VSnInCl₆ [#149], 119Sn Mössbauer effect
functional: r2SCAN+rVV10
Sn isomer shift δ (vs. CaSnO₃ or SnO₂): 4.21 mm/s
Sn Mössbauer ΔEQ: -0.30 mm/s
EFG tensor eigenvalue Vzz for Sn: 3.63 ×10²¹ V/m²
tin electric field gradient (EFG) asymmetry parameter: 0.00

Sn₂In₇ [#162], 119Sn Mössbauer effect
functional: r2SCAN
Sn isomer shift δ (vs. CaSnO₃ or SnO₂): 2.90 mm/s
Sn Mössbauer ΔEQ: 0.10 mm/s

SnInPt₂Sr [#11], 119Sn Mössbauer effect
functional: r2SCAN
Sn isomer shift δ (vs. CaSnO₃ or SnO₂): 1.78 mm/s
Sn Mössbauer ΔEQ: 0.65 mm/s
EFG tensor eigenvalue Vzz for Sn: -7.31 ×10²¹ V/m²
tin electric field gradient (EFG) asymmetry parameter: 0.65

SnB12H12 [C2/c], 119Sn Mössbauer spectrum
functional: r2SCAN
Sn isomer shift δ (vs. CaSnO₃ or SnO₂): 4.34 mm/s
Sn Mössbauer ΔEQ: -0.41 mm/s
EFG tensor eigenvalue Vzz for Sn: 4.96 ×10²¹ V/m²
tin electric field gradient (EFG) asymmetry parameter: 0.13

Sn₂InSc [#123], 119Sn Mössbauer effect
functional: r2SCAN
Sn isomer shift δ (vs. CaSnO₃ or SnO₂): 2.28 mm/s
Sn Mössbauer ΔEQ: -0.96 mm/s
EFG tensor eigenvalue Vzz for Sn: 11.5 ×10²¹ V/m²
tin electric field gradient (EFG) asymmetry parameter: 0.00

La3Sn [I4/mmm], 119Sn Mössbauer spectrum
functional: r2SCAN
Sn isomer shift δ (vs. CaSnO₃ or SnO₂): 1.81 mm/s
Sn Mössbauer ΔEQ: -0.58 mm/s
EFG tensor eigenvalue Vzz for Sn: 7.03 ×10²¹ V/m²
tin electric field gradient (EFG) asymmetry parameter: 0.00

SnBa₃S₄ [#221], 119Sn Mössbauer effect
functional: r2SCAN+rVV10
Sn isomer shift δ (vs. CaSnO₃ or SnO₂): 3.83 mm/s
Sn Mössbauer ΔEQ: 0.00 mm/s

Sn₄Rh₅Sr₂ [#69], 119Sn Mössbauer effect
functional: r2SCAN
Sn isomer shift δ (vs. CaSnO₃ or SnO₂): 1.76 mm/s
Sn Mössbauer ΔEQ: 1.58 mm/s
EFG tensor eigenvalue Vzz for Sn: -17.9 ×10²¹ V/m²
tin electric field gradient (EFG) asymmetry parameter: 0.62